V_O defect in the interface region of a-Y2O3 on a-SiO2, 2-coordinated site (all Si) in amorphous SiO2, 4.3 Å away from interface 1 | TASK (remark: one site in one model; shallow levels aren't counted) | stable defect charge at EF − EV = 0, with EV that of a-Y2O3 2 e | q at EF = E_CBM of amorphous Y2O3 0.00 e